Calculated properties

According to LAK on r2SCAN geometries, C2/m β-Ga2O3 with 8.33% Mn-for-Ga substitution (3.2×10²¹ dopants per cm³) (ordered array of neutral impurities, 6 nearest-neighbor O, pure host's r2SCAN lattice, local symmetry Cs, spin-orbit coupling neglected) (remark: not checked against measurements; another form is close in energy, and other methods may prefer it) has a theoretical Ē(second-lowest majority-spin Mn d gap level) − E_VBM of 2.82 eV, a theoretical bottom of the second-lowest majority-spin Mn d level in the gap (above the valence band edge) of 2.62 eV, a theoretical top of the second-lowest majority-spin Mn d level in the gap (above the valence band edge) of 2.92 eV, a filling of the second-lowest in-gap Mn d level (majority spin) of 0.0 % and a share on Mn of the second-lowest majority-spin Mn d level in the gap of 66 %.